{"compound": "unsupported (011) nanosheet comprising 4 cationic layers of orthorhombic Pca21-Hf₀.₅Zr₀.₅O₂", "system": "3 H₂O adsorbed per side and 1 H⁺ moved to the negative side from the positive side for every 37 Å², alternately stacked Hf and Zr planes, polar direction parallel to c", "method": "HSE06 on r2SCAN+rVV10 geometries", "remark": "not checked against measurements; some molecules are loosely bound and turn easily; sensitive to the arrangement of H; the k-mesh can miss a band edge", "χ (bulk CBM, P⁻ surface) [eV]": 1.63}
{"compound": "a free-standing (010) film of 6 cation layers cut from polar orthorhombic (Pca21) HfO2", "system": "polar axis c, with 2 NH3 taken up on each face per 26 Å² cell", "method": "one-shot HSE06 on r2SCAN+rVV10 orbitals and geometries", "remark": "not checked against measurements; the lowest empty level may be a vacuum state; sensitive to the arrangement of H; the k-mesh can miss a band edge", "electron affinity averaged over both surfaces [eV]": 0.56}
{"compound": "a free-standing (111) film of 5 cation layers cut from cubic (fluorite, Fm-3m) CeO2", "system": "with 1 × (O replaced by 2 Cl) on each face per 51 Å² cell", "method": "one-shot HSE06 on r2SCAN+rVV10 orbitals and geometries", "remark": "not checked against measurements; one-shot gaps come out too wide in this compound; the k-mesh can miss a band edge", "electron affinity averaged over both surfaces [eV]": 4.19, "theoretical bandgap energy (counting any surface states) [eV]": 3.97}